Simulation summary

According to DFT (r2SCAN), Hf3ZnO (Pm-3m) has a net magnetic moment of 0.00 μB per atom.

At the DFT (PBEsol) level, ZrTi₂H₄ (No. 227) shows a formation energy of -0.57 eV per atom.

At the DFT (PBEsol) level, the (130) face of VCr₂C₂ (No. 63) (spin-unpolarized) shows a work function of 4.54 eV.

At the DFT (r2SCAN) level, Fe₇Co (No. 229) shows a magnetisation μ0M in r2SCAN of 2.52 T.

At the DFT (r2SCAN) level, Ba2MgMoO6 (Fm-3m) shows a formation energy of -2.90 eV per atom.

At the r2SCAN+rVV10 level, the (311) face of Bi₂GeO₅ (No. 36) shows a surface energy of 0.96 J/m².

According to r2SCAN+rVV10, TaRuSb (F-43m) has a shear modulus of 79 GPa and a Young's modulus of 209.5 GPa.

According to DFT (PBEsol), LaFeSi (No. 129) has a formation energy of -0.62 eV per atom.

At the DFT (r2SCAN) level, YZrCo₆B₄ (No. 191) shows a density of 7.61 g/cm³, an energy above competing phases of 57 meV/atom, a cohesive energy of 5.67 eV/atom and a states at Fermi level of 0.24 per eV per atom.

According to DFT (r2SCAN), NiPd₄ (No. 139) (remark: the magnetic order is undecided) has a net magnetic moment of 0.43 μB per atom.

At the DFT (r2SCAN) level, Ba₂AgGa₇ (No. 115) (spin-unpolarized) shows a formation energy of -0.46 eV per atom.

At the diffusion Monte Carlo on cohesion (with LDA's fixed nodes, against r2SCAN+rVV10) level, Ba₃S₄I₂ (No. 12) shows a correction by diffusion Monte Carlo to the cohesive energy of -0.14 eV per atom.